butanal adsorbed on Ru(0001), with a quarter layer of O in hcp hollows (2×2), molecular adsorption, coverage 0.99 nm⁻² by rev-vdW-DF2 → closest bonding distance of adsorbate C to surface Ru 2.15 Å